Calculations on hydrogen replacing nitrogen (HN) in beta-Si3N4 (N site at Wyckoff position 2c (3-fold axis), q = +2) with DFT-r2SCAN (remark: rough, as a distortion around the defect is nearly unstable) yield a k_stretch(H–Si) for the nearest Si of -0.2 eV/Å², a radial H–Si force constant k_r (2nd closest neighbouring Si atom) of -0.8 eV/Å² and a H–Si bond-stretching force constant k (3rd closest Si atom) of -0.7 eV/Å². Calculations on an interstitial hydrogen atom (H_i) in zinc blende Ge0.5Si0.5 (ordered host, defect in charge state +1) with DFT-HSE06 (remark: rough, as an atom is too loosely held to be harmonic) yield a k_stretch(H–Si) for the nearest Si of 8.0 eV/Å², a k_stretch(H–Ge) for the nearest Ge of 4.3 eV/Å², a radial force constant k_r between H and each of the 2nd to 4th closest neighbouring Ge atoms of 0.5 eV/Å² and a radial force constant k_r between H and each of the 2nd to 4th closest neighbouring Si atoms of 0.5 eV/Å².